{"formula": "orthorhombic CdIr3O8", "sg": "Cmmm, #65", "xc": "r2SCAN", "ΔE_f [eV atom⁻¹]": -0.89}
{"formula": "orthorhombic LiPd3H4(201)", "sg": "Pbam, #55", "xc": "PBEsol", "vacuum work function [eV]": 4.76}
{"formula": "hexagonal ThOI2", "sg": "P63/mmc, #194", "xc": "HSE06+D3", "volume per atom [A^3/atom]": 27.3}
{"formula": "Mg8Ti4C2O9N", "sg": "P-3m1", "xc": "r2SCAN", "volume per atom [A^3/atom]": 9.5}